Crystal & Space group & Theory & Calculated electronic band gap [eV] \\
\hline
Cs$_{4}$NiPtAs$_{4}$ & No. 12 & hybrid DFT (HSE06) & 1.47 \\
HfAl4C4 & P-3m1 & hybrid DFT (HSE06) & 0.45 \\
Be$_{3}$Sc$_{2}$F$_{12}$ & No. 60 & PBE0 & 10.24 \\
AgFe3Se5 & Cm & DFT (r2SCAN) & 0.50 \\